First-principles data

Formula & Space group & Case & measured & Theory & Remark & Computed band gap [eV] \\
\hline
cubic MoMgSrBaO$_6$ & F$\bar{4}$3m, No. 216 & under 5 GPa pressure & - & r2SCAN & - & 2.50 \\
aluminum antimonide (AlSb) & - & uniaxial [111] strain of -2% & unstrained AlSb (F-43m): band gap 1.63 eV (300 K) & revPBE0 & - & 2.29 \\
orthorhombic GeSi$_5$C$_2$ & Pmm2, No. 25 & uniaxial [100] strain of +2.4% & - & HISS & doubtful & 0.56 \\
BaSr2As2 & P-3m1 & - & - & revPBE0 & - & 2.80 \\